1. AlBNAs (P-6m2): PBE+D3 calculated energy band gap 0.7 eV